Computed values

Task: estimate the PET-OMat-S (machine-learned potential) result for trigonal cobalt iridium silicide (CoIr₂Si₆) (P3̄m1, No. 164).
Answer: elastic constant C44 58.11 GPa, Poisson's ratio (Hill average) 0.381, longitudinal speed of sound in a polycrystal 5.485 km/s, transverse speed of sound in a polycrystal 2.403 km/s and elastic Debye temperature 329.6 K

Task: estimate the PBEsol result for CsAgSiF6 (P312).
Answer: volume 18.9 Å³ per atom